Calculated properties

Calculations on a free-standing (112) slab, 0.68 nm thick, of niobium arsenide (I4_1md) (6 atomic layers thick, inequivalent surfaces, Nb-terminated top covered by an ordered oxygen overlayer at 3.2 atoms nm⁻²) with r2SCAN (remark: not checked against measurements; magnetic here, unlike the bulk, perhaps spuriously) yield an adsorption energy per O atom relative to ½ O2 (negative = bound, no ZPE) of -4.26 eV.

With r2SCAN, we obtain for a free-standing (100) slab, 1.1 nm thick, of copper dialuminide (I4/mcm) (11-layer slab, Al-terminated on both sides, outermost Al–Al interlayer spacing 1.09 Å before relaxation, ordered O adlayer on the top surface at 3.5 atoms/nm²) (remark: not checked against measurements; partly reconstructed from the ideal cut) an adsorption energy per O atom relative to ½ O2 (negative = bound, no ZPE) of -4.38 eV.

Calculations on a free-standing (112) slab, 1.09 nm thick, of niobium phosphide (I4_1md) (10 atomic layers thick, inequivalent surfaces, Nb-terminated top covered by an ordered oxygen overlayer at 3.4 atoms nm⁻²) with RPBE on rescaled r2SCAN geometries (remark: not checked against measurements) yield an adsorption energy per O atom relative to ½ O2 (negative = bound, no ZPE) of -3.77 eV.